Calculated properties

PET-OMAD-S (machine-learned potential) predicts that Cd substituting for Nb (7-fold site) in Nb3B4 in C2/m (1 in 15) has a substitution energy E_sub of 3.84 eV. DFT-r2SCAN predicts that La4SeS3 in Pm-3m has a ρ_calc of 5.769 g/cm^3, a nearest-neighbor distance averaged over all atoms of 2.974 Å, a lattice parameter along the a axis of 5.947 Å, an average bond length from S to its 6 closest atoms of 2.974 Å and an average bond length from Se to its 6 closest atoms of 2.974 Å. DFT-PBEsol predicts that the triclinic Cu8GaAl2 (100) surface in P-1 (10.6 Å slab) has a calculated band gap of 0.00 eV. SevenNet-0 (machine-learned potential) predicts that a neutral Ti vacancy in 3R-lithium titanium disulfide (52-atom supercell, elemental reference states) has a defect formation enthalpy ΔH_f of 2.98 eV.